Computed values

At the DFT-LDA level, zinc-doped Hf0.5Zr0.5O2 in the polar Pca2_1 phase, Zn on 3.12% of cation sites with compensating V_O on 1.56% of O sites (fully relaxed, single Zr16Hf15ZnO63 SQS) (remark: not checked against measurements) shows a K_VRH of 221 GPa and a VRH shear modulus of 106 GPa.
According to HSE06 hybrid DFT, polar orthorhombic (Pca21) HfO2 with Zr on 75% of the cation sites, with the dopants filling adjacent cation planes in turn, normal to the polar phase's c axis (stress-free, Zr24Hf8O64 cell) (remark: not checked against measurements) has a K_VRH of 213 GPa and a VRH shear modulus of 112 GPa.
At the r2SCAN+rVV10 level, monoclinic (P21/c) ZrO2 where Gd and Ti occupy 6.25% and 3.12% of the cation sites and compensating vacancies occupy 1.56% of the O sites (fully relaxed, single Zr29Gd2TiO63 SQS) (remark: not checked against measurements) shows a K_VRH of 170 GPa and a VRH shear modulus of 87 GPa.
According to DFT (PBEsol), Pca2₁ Hf0.5Zr0.5O2 with La on 12.5% and W on 6.25% of the cation sites (fully relaxed, single Hf13Zr13La4W2O64 SQS) (remark: not checked against measurements) has a K_VRH of 177 GPa and a VRH shear modulus of 79 GPa.
According to r2SCAN+rVV10, tetragonal P42/nmc Hf0.25Zr0.75O2 with Sr substituting 3.12% of the cation sites and charge-compensating vacancies on 1.56% of the O sites (fully relaxed, single Zr24Hf7SrO63 SQS) (remark: not checked against measurements; the tetragonal cell is distorted, and is tetragonal only on average) has a K_VRH of 181 GPa and a VRH shear modulus of 50 GPa.
At the r2SCAN+rVV10 level, HfO2:Ti (3.12 cat%) in the monoclinic P21/c phase (fully relaxed, single Hf31TiO64 SQS) (remark: not checked against measurements) shows a K_VRH of 191 GPa and a VRH shear modulus of 103 GPa.
According to r2SCAN meta-GGA, cerium-doped Hf0.5Zr0.5O2 in the polar Pca2_1 phase, Ce on 12.5% of cation sites (fully relaxed, single Hf14Zr14Ce4O64 SQS) (remark: not checked against measurements) has a K_VRH of 207 GPa and a VRH shear modulus of 101 GPa.
At the r2SCAN meta-GGA level, erbium-doped ZrO2 in the polar Pca2_1 phase, Er on 6.25% of cation sites with compensating V_O on 1.56% of O sites (fully relaxed, single Zr30Er2O63 SQS) (remark: not checked against measurements) shows a K_VRH of 202 GPa and a VRH shear modulus of 97 GPa.
According to r2SCAN meta-GGA, polar orthorhombic (Pca21) Hf0.5Zr0.5O2 with V on 12.5% of the cation sites and compensating vacancies on 3.12% of the cation sites (stress-free, one quasi-random Zr14Hf13V4O64 cell) (remark: not checked against measurements; the polar phase is strongly distorted; uncertain, as one strain is very soft) has a K_VRH of 126 GPa and a VRH shear modulus of 56 GPa.
According to r2SCAN+rVV10, N-doped monoclinic HfO2 (P21/c) with N on 6.25% of anion sites and charge-compensating vacancies on 3.12% of O sites (Hf32O58N4 supercell, cell shape and volume relaxed to zero stress) (remark: not checked against measurements) has a K_VRH of 221 GPa and a VRH shear modulus of 103 GPa.
At the r2SCAN+rVV10 level, polar orthorhombic (Pca21) HfO2 with Bi on 6.25% of the cation sites and compensating vacancies on 1.56% of the O sites (stress-free, one quasi-random Hf30Bi2O63 cell) (remark: not checked against measurements) shows a K_VRH of 210 GPa and a VRH shear modulus of 109 GPa.
According to r2SCAN meta-GGA, polar orthorhombic (Pca2_1) Hf0.5Zr0.5O2, Y on 3.12% of cation sites, Gd on 3.12% of cation sites, compensating O vacancies on 1.56% of O sites (fully relaxed, single Hf15Zr15YGdO63 SQS) (remark: not checked against measurements) has a K_VRH of 206 GPa and a VRH shear modulus of 102 GPa.
At the r2SCAN+rVV10 level, La-Nb co-doped m-ZrO2 (P21/c), 12.5 cat% La and 12.5 cat% Nb (fully relaxed, single Zr24La4Nb4O64 SQS) (remark: not checked against measurements) shows a K_VRH of 125 GPa and a VRH shear modulus of 78 GPa.
According to DFT (PBEsol), HfO2:(Sc,H) in the polar Pca2₁ phase, 3.12% cation-site Sc and 1.56% anion-site H (fully relaxed, single Hf31ScO63H SQS) (remark: not checked against measurements) has a K_VRH of 219 GPa and a VRH shear modulus of 111 GPa.
According to r2SCAN meta-GGA, strontium-doped Hf0.5Zr0.5O2 in the polar Pca2_1 phase, Sr on 9.38% of cation sites with compensating V_O on 4.69% of O sites (fully relaxed, single Zr15Hf14Sr3O61 SQS) (remark: not checked against measurements) has a K_VRH of 186 GPa and a VRH shear modulus of 81 GPa.
According to r2SCAN+rVV10, Sc-doped monoclinic HfO2 (P21/c) with 6.25% of cation sites doped, charge-compensating O vacancies on 1.56% of O sites and uncompensated O vacancies on a further 1.56% (fully relaxed, single Hf30Sc2O62 SQS) (remark: not checked against measurements) has a K_VRH of 189 GPa and a VRH shear modulus of 99 GPa.